Formula	Symmetry	Case	Functional	Remark	Result
tetragonal In6Ba	P4/nbm	neutral vacancy on the In sublattice (VIn), 4g position, fractional coordinates 0.25, 0.25, 0.16, In-rich chemical potential	DFT-r2SCAN	Another defect let the crystal relax to a form that is 5 meV per atom lower, so the crystal may be unstable, though in a metal so small a gain may come from the sampling of k-points	formation energy E_f 0.71 eV
half-Heusler SnAuSc	-	(311) face, terminated by a half layer of Au, with Sc beneath, from the bulk band edges	DFT-r2SCAN	-	VBM depth below vacuum 3.41 eV
triclinic DyPSe3S	P-1	H at an interstitial site (H_i)	DD-RSH-CAM	4f levels left out	transition level (+1/-1) above E_v 1.87 eV; transition level (+1/-1) below E_c 0.68 eV
L10 NiCu	P4/mmm	(001) surface, ending in Cu over Ni	DFT-r2SCAN	-	electron work function 4.67 eV